According to BLYP, Cs₃Rb₂CuSb₂ in R3̄m, #166 has an elastic constant C44 of 3.81 GPa, a ν_VRH of 0.307, a polycrystalline longitudinal elastic wave velocity v_l of 2.253 km/s, a shear sound speed (polycrystalline) of 1.188 km/s and a Debye temperature derived from elastic moduli of 110.0 K.
According to r2SCAN+D3(BJ), Bi substituting for Te (site 1 of 5) in Hf3ZrSe3Te5 in P3m1 (1 in 20) has a density of electronic states g(E) within roughly 0.4 eV on either side of the Fermi level of 0.181 states/eV per atom.
According to r2SCAN, Se_S (site 4 of 4) in Cd₃S₂Te in Cm, #8 (1/12 substitution) has a length of lattice vector a of 16.01 angstrom, a unit cell dimension b of 4.335 angstrom, a c lattice constant of 10.25 angstrom, an average bond length at the dopant site (4 nearest neighbors) of 2.663 angstrom and a lattice volume change on a per-atom basis of 0.731 %.
According to PBEsol, Mg₂B in P3̄m1, #164 has a formation energy from the elements of -0.05 eV/atom.